{"compound": "monoclinic As6BaPt4", "space_group": "C2/c", "system": "T = 300 K", "method": "r2SCAN", "median MFP of heat-carrying phonons [nm]": 99, "thermal-conductivity-weighted median phonon group velocity [km s⁻¹]": 2.1, "median τ of heat-carrying phonons [ps]": 39}
{"compound": "HgCdSe2", "space_group": "P3m1", "system": "electrons", "method": "r2SCAN + SOC", "remark": "The undoped crystal's own electrons and holes change the coefficient by 10 μV/K or more up to 10¹⁸ per cm³ at 600 K and up to 10¹⁹ at 900 K, and the second set's often at heavier doping and lower temperature too. Those values hang on the gap, and on giving electrons and holes the same relaxation time. r2SCAN usually makes a gap too narrow. HSE06 gives these bands a gap of 0.47 eV", "maximum power factor divided by relaxation time at room temperature with a Seebeck coefficient magnitude of at least 100 μV/K [×10¹⁰ W/(m K² s)]": 0.47, "maximum power factor divided by relaxation time at 600 K with a Seebeck coefficient magnitude of at least 100 μV/K [×10¹⁰ W/(m K² s)]": 1.6, "maximum power factor divided by relaxation time at 900 K with a Seebeck coefficient magnitude of at least 100 μV/K [×10¹⁰ W/(m K² s)]": 3.2}
{"compound": "orthorhombic Cu2Se3Si", "space_group": "Cmc21", "method": "r2SCAN", "static k value": 11}
{"compound": "rhombohedral Al8C7Zr", "space_group": "R-3m", "system": "T = 300 K", "method": "r2SCAN", "median MFP of heat-carrying phonons [nm]": 36, "thermal-conductivity-weighted median phonon group velocity [km s⁻¹]": 4.7, "median τ of heat-carrying phonons [ps]": 8.0}
{"compound": "orthorhombic Ba2GaTe5Y", "space_group": "Cmc21", "method": "r2SCAN+rVV10 and r2SCAN", "remark": "signs depend on the cell's orientation", "piezoelectric coefficient e15 [C/m²]": 0.07, "piezoelectric coefficient e24 [C/m²]": 0.02, "piezoelectric coefficient e31 [C/m²]": 0.09, "piezoelectric coefficient e32 [C/m²]": 0.31, "piezoelectric coefficient e33 [C/m²]": -0.14}
{"compound": "monoclinic BiS3Sb3Te3", "space_group": "Cm", "method": "r2SCAN+rVV10 and r2SCAN", "average electronic permittivity ε_el": 18.44}
{"compound": "tetragonal Ag2Se4SiZn", "space_group": "I-4", "system": "positive charge carriers (holes)", "method": "HSE06 + SOC", "thermopower at room temperature for a doping level of 1e+18 cm⁻³ [μV K⁻¹]": 575, "thermopower at room temperature for a doping level of 1e+19 cm⁻³ [μV K⁻¹]": 383, "thermopower at room temperature for a doping level of 1e+20 cm⁻³ [μV K⁻¹]": 225, "thermopower at room temperature for a doping level of 1e+21 cm⁻³ [μV K⁻¹]": 102}
{"compound": "rhombohedral AgHg3O6Sb", "space_group": "R-3c", "method": "r2SCAN", "vibrational free energy F_vib at T = 50 K [meV per atom]": 51, "vibrational free energy F_vib at T = 100 K [meV per atom]": 46, "vibrational free energy F_vib at T = 200 K [meV per atom]": 26, "vibrational free energy F_vib at T = 298 K [meV per atom]": -1, "vibrational free energy F_vib at T = 600 K [meV per atom]": -125, "vibrational free energy F_vib at T = 1000 K [meV per atom]": -345}
{"compound": "rhombohedral LiO6SbSr3", "space_group": "R-3c", "system": "positive charge carriers (holes)", "method": "r2SCAN + SOC", "maximum PF/τ at room temperature [×10¹⁰ W/(m K² s)]": 15, "maximum PF/τ at 600 K [×10¹⁰ W/(m K² s)]": 25, "maximum PF/τ at 900 K [×10¹⁰ W/(m K² s)]": 28}
{"compound": "cubic B6Co21W2", "space_group": "Fm-3m", "method": "r2SCAN", "remark": "without LO-TO splitting", "highest phonon wavenumber at q = 0 (without LO–TO splitting) [cm^-1]": 593}
{"compound": "rhombohedral CNTi2", "space_group": "R-3m", "method": "r2SCAN", "titanium phonon band centre [cm^-1]": 280, "carbon phonon band centre [cm^-1]": 616, "nitrogen phonon band centre [cm^-1]": 515}
{"compound": "orthorhombic CsGdSe3Zn", "space_group": "Cmcm", "method": "r2SCAN+rVV10", "Cs root mean square displacement (1D RMSD) at 298 K [Å]": 0.150, "Gd root mean square displacement (1D RMSD) at 298 K [Å]": 0.102, "Zn root mean square displacement (1D RMSD) at 298 K [Å]": 0.118, "Se root mean square displacement (1D RMSD) at 298 K [Å]": 0.105}